First-principles data

crystal, space group, case, functional, remark, result
barium platinum aluminum phosphide (Ba2Pt6AlP), R-3m, -, DFT-r2SCAN, -, average DOS within approximately ±0.4 eV of the Fermi level 0.344 states/eV per atom
rhodium gallium sulfide (Rh5GaS8), F222, "neutral gallium-on-rhodium antisite defect (6-fold site), calculated in a cell of 28 atoms", DFT-r2SCAN, -, average DOS within approximately ±0.4 eV of the Fermi level 0.405 states/eV per atom
Ir6Cu6Al11Ga, P1, middle pair, SOGGA, -, average DOS within approximately ±0.4 eV of the Fermi level 0.096 states/eV per atom
zirconium platinum palladium silicide (Zr2Pt3PdSi4), P-4m2, -, DFT-HSE06, -, average DOS within approximately ±0.4 eV of the Fermi level 0.272 states/eV per atom
yttrium platinum palladium boride (Y2Pt2Pd4B), I4/mmm, -, rMS-RPBEl, -, average DOS within approximately ±0.4 eV of the Fermi level 0.358 states/eV per atom
Se2 Te4 Zr3, P-3m1, "neutral vacant zirconium site (next to 6 Te), calculated in a cell of 36 atoms", DFT (LDA), -, average DOS within approximately ±0.4 eV of the Fermi level 0.422 states/eV per atom
Zr-Nb-W compound ZrNbW4, F-43m, "hafnium-on-tungsten substitution, on 1 of 16 sublattice sites", DFT-HSE06, -, average DOS within approximately ±0.4 eV of the Fermi level 0.342 states/eV per atom
cobalt gallium germanide (CoGaGe), Pnma, -, DFT-PBEsol, -, average DOS within approximately ±0.4 eV of the Fermi level 0.588 states/eV per atom; arithmetic mean of the Voigt and Reuss shear moduli 57.05 GPa; modulus of elasticity (Hill average) 147.4 GPa; Voigt-Reuss-Hill Poisson ratio ν_VRH 0.292
Zr-Ta-Ir compound ZrTa2Ir9, P4/mmm, "neutral vacant iridium site (site 2 of 4), calculated in a cell of 24 atoms", DFT-HSE06, -, average DOS within approximately ±0.4 eV of the Fermi level 0.424 states/eV per atom
N1 O3 Y8, C222, -, DFT (LDA), -, average DOS within approximately ±0.4 eV of the Fermi level 0.733 states/eV per atom
barium calcium gallium silicide (BaCaGa2Si2), P6_3/mmc, "neutral vacant silicon site, calculated in a cell of 36 atoms", rev-vdW-DF2, -, average DOS within approximately ±0.4 eV of the Fermi level 0.432 states/eV per atom
Al6 Co2 Pt2 Rh1 Ru1, I4mm, -, DFT-PBEsol, -, average DOS within approximately ±0.4 eV of the Fermi level 0.362 states/eV per atom; spin polarization around the Fermi energy 4.76 %; largest local magnetic moment (spin contribution) 0.423 μ_B; excess enthalpy over a mechanical mixture of P4mm RuPtCoAl3 and P4mm RhPtCoAl3 -11.12 meV per atom
Fe-Co-Ga compound Fe3Co3Ga2, Pmmm, "platinum-on-iron substitution (next to 4 Fe and 4 Ga), 16.7% Pt-doped", DFT-r2SCAN, -, average DOS within approximately ±0.4 eV of the Fermi level 0.401 states/eV per atom; spin polarization around the Fermi energy -19.74 %; total spin magnetic moment of the cell 22.24 μ_B; largest local magnetic moment (spin contribution) 3.057 μ_B
magnesium palladium platinum boride (Mg2Pd4Pt2B), I4/mmm, -, DFT-PBEsol, -, average DOS within approximately ±0.4 eV of the Fermi level 0.509 states/eV per atom; excess enthalpy over a mechanical mixture of Fm-3m Mg2Pt6B and Fm-3m Mg2Pd6B -12.46 meV per atom
hexagonal pentatitanium trisilicide, -, "yttrium-on-titanium substitution (8-fold site), on 1 of 20 sublattice sites", mBEEF, -, average DOS within approximately ±0.4 eV of the Fermi level 0.674 states/eV per atom
Sc8Se3S4, C2/m, -, GAM, -, average DOS within approximately ±0.4 eV of the Fermi level 0.551 states/eV per atom
yttrium manganese aluminum germanide (Y3MnAl3Ge2), P-62m, -, DFT-r2SCAN, -, average DOS within approximately ±0.4 eV of the Fermi level 0.458 states/eV per atom; spin polarization around the Fermi energy -20.16 %; largest local magnetic moment (spin contribution) 3.041 μ_B
hafnium ditelluride (HfTe2), P6_3mc, -, mBEEF, doubtful, average DOS within approximately ±0.4 eV of the Fermi level 0.192 states/eV per atom
calcium yttrium tin nitride (CaY2SnN), P4/mmm, -, HISS, -, average DOS within approximately ±0.4 eV of the Fermi level 0.337 states/eV per atom
Ba-Sr-Cu compound BaSr3Cu2, C2/m, "zinc-on-copper substitution (site 2 of 2), on 1 of 12 sublattice sites", DFT-PBEsol, -, average DOS within approximately ±0.4 eV of the Fermi level 0.904 states/eV per atom
TaNbPt14, P4/mmm, "neutral Pt vacancy (site 5 of 5), 32-atom cell", DFT-PBEsol, -, average DOS within approximately ±0.4 eV of the Fermi level 0.853 states/eV per atom
titanium monoselenide (TiSe), P-6m2, "iodine-on-selenium substitution, on 1 of 18 sublattice sites", GFN1-xTB (tight binding), -, average DOS within approximately ±0.4 eV of the Fermi level 3.308 states/eV per atom
C1 Mo1 N1 Ru1 V2, C2, -, rev-vdW-DF2, -, average DOS within approximately ±0.4 eV of the Fermi level 0.663 states/eV per atom
Ni2CuAl3, P4/mmm, "Mn substituting for Cu, 1 in 4", PBEsol+SOC, -, average DOS within approximately ±0.4 eV of the Fermi level 0.417 states/eV per atom; largest local magnetic moment (spin contribution) 1.775 μ_B; max. abs. orbital moment on a single atom 0.015 μ_B
Sc-Cu-In compound ScCuIn, P31m, "neutral vacant copper site (next to 6 In and 3 Sc), calculated in a cell of 27 atoms", r2SCAN+SOC, -, average DOS within approximately ±0.4 eV of the Fermi level 0.488 states/eV per atom
S2 Ta1 Te2 Zr1, P3m1, "vanadium-on-tantalum substitution, on 1 of 4 sublattice sites", r2SCAN+rVV10, -, average DOS within approximately ±0.4 eV of the Fermi level 0.342 states/eV per atom; spin polarization around the Fermi energy 11.40 %; total spin magnetic moment of the cell 3.056 μ_B; largest local magnetic moment (spin contribution) 2.206 μ_B
Ta4WRu3, I4/mmm, "Zr substituting for Ta, 1 in 16", DFT-PBEsol, -, average DOS within approximately ±0.4 eV of the Fermi level 0.820 states/eV per atom
zirconium gallium nitride (Zr10Ga6N), P-31m, -, DFT-HSE06, -, average DOS within approximately ±0.4 eV of the Fermi level 0.596 states/eV per atom
lanthanum copper antimonide (LaCu2Sb2), Cmme, "bismuth-on-antimony substitution (4-fold site), on 1 of 12 sublattice sites", r2SCAN+SOC, -, average DOS within approximately ±0.4 eV of the Fermi level 0.274 states/eV per atom
Au-Cu compound Au2Cu, I4/mmm, "nickel-on-gold substitution, on 1 of 18 sublattice sites", HISS, "doubtful: the cells may differ in a second way, such as a distortion that only some of them made, so their differences needn't come from the stated change", average DOS within approximately ±0.4 eV of the Fermi level 0.201 states/eV per atom
yttrium scandium oxide (Y2Sc6O), Fm-3m, "titanium-on-yttrium substitution, on 1 of 8 sublattice sites", DFT-HSE06, -, average DOS within approximately ±0.4 eV of the Fermi level 1.180 states/eV per atom
C1 N1 O1 Ti6, P4_2nm, -, DFT-PBEsol, -, average DOS within approximately ±0.4 eV of the Fermi level 0.523 states/eV per atom; arithmetic mean of the Voigt and Reuss shear moduli 112.5 GPa; modulus of elasticity (Hill average) 285.3 GPa; ω_max(Γ) of the simulation cell 696.3 cm^-1; Voigt-Reuss-Hill Poisson ratio ν_VRH 0.269